First-principles data

LDA gives MoC (P63/mmc) (lattice fixed to that of MoN) (remark: doubtful: the average over energy may be far from the value at the Fermi level itself, and can even change the other way) a density of states within about 0.4 eV of the Fermi level of 0.345 states/eV per atom.